Simulation summary

With r²SCAN, we obtain for a Ba3 O9 Sb1 Sn2(11-22) slab [P-3m1, no. 164] a surface energy per unit area of 0.88 J/m².

With r2SCAN+rVV10, we obtain for a Ge1 K4 Te4(210) slab [P-43n, no. 218] a surface energy per unit area of 0.31 J/m².

Calculations on the (10-12) surface of Ni2WMoSe4Cl4 [P-6m2] with r2SCAN+rVV10 (remark: may be polar) yield a surface energy per unit area of 0.96 J/m².

With r2SCAN+U, we obtain for an Al1 O6 Sb1 Ti1(210) slab [P42nm, no. 102] a surface energy per unit area of 1.51 J/m².

Calculations on an ordered Ga0.2Al0.8(0001) slab [R-3m, no. 166] with r²SCAN yield a surface energy per unit area of 0.65 J/m².

With r²SCAN, we obtain for the (10-2) surface of Mg2SbN [P2/m] a surface energy per unit area of 0.68 J/m².

With r2SCAN+rVV10, we obtain for the (10-11) surface of TlPbF3 [R3m] (remark: may be polar) a surface energy per unit area of 0.42 J/m².

With r2SCAN+rVV10, we obtain for a Bi1 Cs1 In1 Sb3(101) slab [Pnma, no. 62] (remark: perhaps lowered by a distortion) a surface energy per unit area of 0.51 J/m².

With r²SCAN, we obtain for a Bi1 Cs2 Li1 O3(101) slab [P21/m, no. 11] a surface energy per unit area of 0.19 J/m².

Calculations on the (10-1) surface of Au2SnS2 [P21/c] with r²SCAN yield a surface energy per unit area of 0.11 J/m².

Calculations on the (0001) surface of Rh3GaBi2 [P-62m] with r²SCAN yield a surface energy per unit area of 0.70 J/m².

Calculations on the (211) surface of KBaNb2O6 [Fm-3m] with r²SCAN yield a surface energy per unit area of 1.22 J/m².

Calculations on a C3 Ca2(321) slab [I-43d, no. 220] with r²SCAN (remark: perhaps lowered by a distortion) yield a surface energy per unit area of 0.81 J/m².

With r²SCAN, we obtain for a La1 Mg12(101) slab [I4/mmm, no. 139] a surface energy per unit area of 0.81 J/m².

With r2SCAN+U, we obtain for a F4 Li2 Mn1(100) slab [P4122, no. 91] a surface energy per unit area of 0.61 J/m².

Calculations on a Cs2 O1 Rb1(10-14) slab [P-3m1, no. 164] with r2SCAN+rVV10 yield a surface energy per unit area of 0.10 J/m².

Calculations on a Se3 Si1 Zn1(103) slab [I-42d, no. 122] with r2SCAN+rVV10 yield a surface energy per unit area of 0.53 J/m².

With r²SCAN, we obtain for an In1 O1(10-10) slab [P63/mmc, no. 194] a surface energy per unit area of 0.61 J/m².

Calculations on the (10-13) surface of ScBC [P63/mmc] with r²SCAN yield a surface energy per unit area of 2.16 J/m².

Calculations on an Ag1 Br2(001) slab [P4/nmm, no. 129] with r2SCAN+rVV10 yield a surface energy per unit area of 0.16 J/m².

Calculations on an Ag3 Mn1(100) slab [Pm-3m, no. 221] with r²SCAN yield a surface energy per unit area of 1.09 J/m².

With r2SCAN+rVV10, we obtain for a B1 Br3 Mo4 S8(0001) slab [P-6, no. 174] a surface energy per unit area of 0.13 J/m².

With r2SCAN+rVV10, we obtain for the (0001) surface of CsPrS2 [R-3m] a surface energy per unit area of 0.52 J/m².

With r²SCAN, we obtain for an O6 Pb2 Ti1 Zr1(110) slab [I4mm, no. 107] a surface energy per unit area of 0.90 J/m².